Zr2TaNb5O12 (space group P1) was studied in DFT-r2SCAN, where its volume equals 14 Å³ per atom.
Within Stillinger-Weber (force field), Hg6S5Te (space group P3m1) is found to have a bulk modulus of 63 GPa.
Within DFT-r2SCAN, wurtzite ZnS (uniaxial strain ε = -2.4% along [11-20]) is found to have a mean transverse strain of 0.648 %.
KInH2F4 (space group I422) was studied in PET-MAD-S 1.6 (machine-learned potential), where its lowest optical phonon at the zone centre (negative if imaginary) equals -48.10 cm⁻¹.
Within DFT-PBEsol, TaNi2Si2 (space group I4/mmm) (on the lattice of HfNi2Si2) is found to have a resistivity times mean free path, ρλ (along c) of 14.64 10⁻¹⁶ Ω m².
SiSSe (space group C2/m) (-4.5% biaxial strain in the (001) plane, other dimensions held) was studied in r2SCAN+D3(BJ), where its energy relative to the unstrained cell equals 27.35 meV/atom and its mean in-plane stress, positive in tension equals -4.117 GPa.
Within DFT-PBEsol, InGa3Al4P8 (space group R3m) (remark: without LO-TO splitting) is found to have a highest zone-center phonon of 469 cm⁻¹.
BaSr3Br4I4 (space group I4mm) was studied in PET-OMat-S (machine-learned potential), where its formation energy equals -2.1 eV per atom.